Calculated properties

compound, space group, case, method, remark, result
nickel–CH₃CH(CH₃)NCHCHNC(CH₃)CH₃ fragment on the Ni/Si-terminated NiSi(111) surface, -, -, r2SCAN+rVV10//rev-vdW-DF2, the same calculation in rev-vdW-DF2 missed its lab check, "formation energy relative to Ni(s), CH₄(g), NH₃(g) and H₂(g) 6.04 eV"
ZrCl₄ adsorbate on a clean InP(110) substrate, -, "molecular adsorbate, areal density 0.68 nm⁻²", r2SCAN+rVV10, -, surface deformation energy 0.61 eV; adsorbate deformation energy 2.45 eV; interaction energy between the deformed adsorbate and the deformed surface -4.59 eV; nonlocal dispersion contribution to the adsorption energy -0.45 eV; ΔZPVE upon adsorption 0.01 eV; ω_max of the adsorbate (harmonic) 376 cm^-1
the gas-phase dissociation CoMe(CO)4⁺ → Co(CO)4 + CH3⁺, -, -, ωB97M-V//ωB97X-D3(BJ), not checked against measurements; the double hybrid and the other functionals disagree, dissociation energy at 0 K 4.00 eV
wurtzite gallium nitride, -, "H at an interstitial site neighboring substitutional Mg on the Ga site, charge 0, Cs symmetry, local vibrational mode: the highest of 4, mainly a stretch of N-H", r²SCAN, -, fraction of the mode's kinetic energy localized on the defect's H atom 0.94; fractional contribution to the kinetic energy of the mode from one nitrogen atom located 1.03 Å from the defect hydrogen 0.07; polar angle θ of the displacement relative to c (defect H) 71 degrees
amorphous InGaZnO4 (cooled at 270 K/ps), -, "O atom (bonded to 2 Ga and 1 Zn; 3.56 Å from the defect) at an O vacancy (charge +2; the missing O was bonded to 1 Ga and 2 Zn; nearest metals Ga at 2.0 Å, Ga at 3.0 Å, Zn at 3.0 Å, Zn at 3.0 Å and Ga at 3.1 Å)", LAK on r2SCAN geometries, such values missed their lab check; a learned potential made the glass; includes a lasting rearrangement of the glass, NQCC C_Q for ¹⁷O 3.39 MHz
rhodium metal, "Fm-3m, cubic", "freestanding 1.14-nm-thick (100)-oriented thin film, 6 atomic planes, ordered array of 6.9 N adatoms per nm² on the upper surface, at 300 K, current flow in the [001] direction", RPBE on rescaled r2SCAN geometries, not checked against measurements, ballistic conductance per unit width G/W 22.5 G₀/nm; Sharvin conductance per unit cross section G_Sh/A 1.51 ×10¹⁵ S/m²; (G_bal/A)/(G_bal/A)_bulk 0.648; electrical conductivity normalized to the bulk value for the same constant relaxation time 0.375; ballistic conductance normalised by that of the bare film for the same transport direction 0.819
dissociation of adsorbed WOI₄ into adsorbed WOI₃ and I on W(110), -, -, harmonic transition-state theory on rev-vdW-DF2, this method missed its lab check on barriers; a reactant or product has no intact minimum, "log10 of the site-normalized backward rate constant in s⁻¹ at unit coverages, 300 °C 3.8"
"AB-type thermal ALD of Ru on Ru(0001) (A = [RuCl₂(CO)₃]2, B = H₂)", -, "doses: 10 Pa for 2 s then 100 Pa for 10 s, with 5 s purges", a mean-field microkinetic model on optB88-vdW//rev-vdW-DF2 (worse than guessing on published processes), "this model missed its lab check; the model has no sink for the precursor's carbon, so any that stays limits growth; self-limited growth", net Ru atom uptake per ALD cycle at 200 °C 0.98 atoms/nm²; net Ru atom uptake per ALD cycle at 300 °C 1.7 atoms/nm²
bixbyite indium(III) oxide, -, "substitutional Pt on the In site, q = +1, In site (6 × O, 2.18 Å)", r²SCAN, "such values missed their lab check, which had only other elements", "initial-state In 3d BE shift vs. the perfect crystal (avg. of 6 atoms, 3.4 Å from defect center) 0.37 eV; initial-state In 3d BE shift vs. the perfect crystal (avg. of 4 atoms, 3.8 Å from defect center) 0.38 eV"
the fcc Ir(111) / 6.9 N atoms per nm² / fcc Ir(111) junction, -, "listed from the bottom up, close-packed rows parallel, the two leads aligned", r²SCAN, an idealized interface, Bader charge per area on the N (positive = electron loss) -5.8 e/nm²
amorphous HfO₂ with 6.7 OH/nm², -, "reaction O-H* + HfCp(NMe2)3 → O-Hf(C5H5)(NMe2)2* + HNMe2 (HfCp(NMe2)3 = (cyclopentadienyl)tris(dimethylamido)hafnium) at a full inhibitor layer of isopropanol (bound by iPrOH + OH* → C3H7O* + H2O; 5.0 per nm²), less one molecule per cell,, in-plane cell area 1.19 nm²", ωB97M-V//r2SCAN+rVV10, "not checked against measurements; from a constrained structure, not a true saddle; one patch of a glass that a learned potential made", "apparent barrier (transition state vs. separated reactants) 3.45 eV; ΔE‡ (from the adsorbed state) 4.26 eV; TS energy on the inhibited surface relative to that on the uninhibited surface, each at its best site 5.26 eV"
stack of hcp ruthenium (0001) topped by bcc molybdenum (110), -, "stacking from bottom to top, 12:11 coincidence cell, strain ≤ 2%, close-packed rows rotated by 14° from one crystal to the next", r²SCAN, this method missed its lab check; an idealized interface, "Ru/Mo work of adhesion, Ru lower and Mo upper 4.97 J/m²"